crystal; symmetry; case; method; average lateral strain [%]
bismuth tellurium chloride; P63mc, no. 186; -0.75% uniaxial strain along [0001]; r2SCAN+D3(BJ); 0.154
ordered W0.5Mo0.5SSe; P3m1, no. 156; +1% uniaxial strain along [11-20]; PBE+D3(BJ); -0.178
alpha-trilithium nitride; -; +0.5% uniaxial strain along [0001]; DFT-PBEsol; -0.021
ordered W0.75Mo0.25O3; P4/mmm, no. 123; -1% uniaxial strain along [001]; DFT-PBEsol; 0.073
Li3Fe3TeO8; R-3m, no. 166; +0.8% uniaxial strain along [0001]; DFT-PBEsol; -0.094
RbC8; P6/mmm; +1% uniaxial strain along [0001]; DFT (LDA); -0.018
4H-carborundum; -; +0.5% uniaxial strain along [0001]; DFT-PBEsol; -0.046
ilmenite-type magnesium metastannate; R-3, no. 148; +0.75% uniaxial strain along [0001]; DFT-PBEsol; -0.149